DFT results

Q: What does HSE06 give for Sn_Ga (10-fold site) in rhombohedral ScIr2Ga4 in R-3m, #166 (site fraction 1/16)?
A: The substitution energy E_sub is 0.6 eV.

Q: What does r2SCAN give for a (100)-oriented surface of monoclinic ordered Ge0.4Si0.6 in C2/c, #15 (slab thickness 8.7 Å, H-passivated)?
A: The E_surf with the bulk solid and H2 molecules as reference states is 0.368 J m-2.

Task: estimate the HSE06 result for a (100)-oriented surface of monoclinic ordered Ga0.6Al0.4P in C2, #5 (thickness t = 4.3 Å).
Answer: calculated bandgap 1.4 eV

Q: What does GAM give for a (100)-oriented surface of orthorhombic PdAg2 in Pnma, #62 (thickness t = 11.5 Å)?
A: The work function is 4.3 eV.

Q: What does MACE-MPA-0 (machine-learned potential) give for hexagonal ordered LaNiGe0.5Si0.5 in P-6m2, #187?
A: The E_f is -0.7 eV/atom.

Task: estimate the TASK result for Ti_Hf^{×} (site 1 of 2) in trigonal Pb3Hf2TiO9 in P3m1, #156 (calculated in a cell of 30 atoms).
Answer: calculated largest energy gap near the Fermi level 3.470 eV and calculated electronic gap between occupied and empty levels 3.470 eV

Q: What does HSE06 give for a (11-20)-oriented surface of rhombohedral ordered Mg0.25Cd0.5Hg0.25Te in R3m, #160 (thickness t = 9.2 Å)?
A: The calculated bandgap is 2.1 eV.

Q: What does rVV10 give for S_Te (next to 3 Sb) in monoclinic BiSb3Te3 in C2/m, #12 (site fraction 1/18)?
A: The cell length a is 7.661 Å, the unit cell dimension b is 4.419 Å, the c-axis lattice parameter is 28.41 Å, the average nearest-neighbor distance at the 3-coordinate dopant site is 2.767 Å and the relative variation of the volume per atom is -0.914 %.

Q: What does r2SCAN give for a neutral Sb vacancy (site 1 of 4) in GaAl3Sb4 in P3m1 (32-atom cell)?
A: The avg. 1NN radial relaxation around the defect (+ outward, − inward) is -0.137 Å and the largest displacement magnitude among host-lattice atoms is 0.709 Å.

Q: What does HSE06 give for V_Ca^{×} in trigonal CaAuAl in P31m, #157 (vs. pure elements, 27 atoms/cell) (remark: doubtful: it includes the strain energy of another functional's geometry)?
A: The formation energy E_f is 2.3 eV.

Q: What does PBEsol give for Bi_Sn in hexagonal Zr5BSn3 in P6_3/mcm, #193 (site fraction 1/12)?
A: The substitution energy E_sub is 0.3 eV.

Q: What does PET-MAD-S 1.6 (machine-learned potential) give for the (010) surface of ScZnSn in Pnma (8.6 Å film)?
A: The E_surf is 1.2 J m-2.

Q: What does PBEsol give for monoclinic Mg3SbAs5 in Cc, #9?
A: The E_f is -0.2 eV/atom.

Q: What does OFR2 give for cubic IrCo2Ga in F-43m, #216?
A: The electronic density of states near the Fermi level (within about 0.2 eV) is 0.950 states/eV per atom, the mean Fermi speed is 2.264 10⁵ m/s, the spin polarization near the Fermi level is -64.14 % and the largest local spin magnetic moment μ_spin is 1.784 Bohr magnetons.

Task: estimate the PBEsol result for SrPdAgSi2 in I-4m2.
Answer: electronic density of states near the Fermi level (within about 0.4 eV) 0.432 states/eV per atom

Q: What does r2SCAN give for Mo_Se^{×} (site 3 of 4) in a sheet of ordered W0.25Mo0.75SeTe (calculated in a cell of 72 atoms) (remark: doubtful)?
A: The calculated largest energy gap near the Fermi level is 0.355 eV.

Task: estimate the r2SCAN result for tetragonal ScIn in P4/mmm, #123.
Answer: cell length a 3.222 Å and c-axis lattice parameter 4.289 Å

Task: estimate the r2SCAN result for triclinic ordered FeSi3.5Ge0.5As1.5P2.5 in P1, #1.
Answer: strong-absorption onset (α = 10 μm⁻¹) 2.021 eV, R(589 nm) 45.41 %, refractive index at 589 nm 5.048, extinction coefficient κ (λ = 589 nm) 0.643, refractive index at 193 nm 1.574 and extinction coefficient κ (λ = 193 nm) 3.119

Q: What does PBEsol give for tetragonal Ti2Ge in I4/mmm, #139?
A: The electronic density of states near the Fermi level (within about 0.4 eV) is 0.902 states/eV per atom.

Task: estimate the PBEsol result for Al substituting for Co in Ta2Co in I4/mcm (1 in 8).
Answer: substitution energy E_sub 0.9 eV

Task: estimate the HISS+SOC result for a (100)-oriented surface of orthorhombic ordered Hg0.5Zn0.5Te in Pmn2_1, #31 (thickness t = 8.9 Å).
Answer: electron affinity χ 3.7 eV

Task: estimate the HSE06 result for a (001)-oriented surface of orthorhombic HgSe in Pmmn, #59 (thickness t = 6.4 Å).
Answer: calculated min. direct gap 1.158 eV
When bulk HgSe (F-43m) is measured, the band gap is 0.0 eV (zero-gap material).

Q: What does HSE06 give for Te_P (next to 1 Al and 3 In) in trigonal ordered In0.25Al0.75P0.5As0.5 in P3m1, #156 (site fraction 1/18) (remark: doubtful: it includes the strain energy of another functional's geometry)?
A: The substitution energy E_sub is 1.7 eV.

Q: What does HSE06 give for H_i^{×} in orthorhombic NbWTi2O8 in Cmm2, #35 (vs. pure elements, 24 atoms/cell) (remark: doubtful: it includes the strain energy of another functional's geometry)?
A: The formation energy E_f is 1.2 eV.